DFT results

* amorphous In-Zn-O with In:Zn = 5:1, In atom (bonded to 5 O; to 6 O without the defect; 3.15 Å from the defect) at an O vacancy (charge +2; the missing O was bonded to 4 In; nearest metals In at 2.1 Å, In at 2.4 Å, In at 2.6 Å, In at 3.1 Å and In at 3.1 Å): LAK on r2SCAN geometries (remark: such values missed their lab check, which had only other elements; a learned potential made the glass) ¹¹⁵In NMR quadrupolar coupling parameter C_Q 337 MHz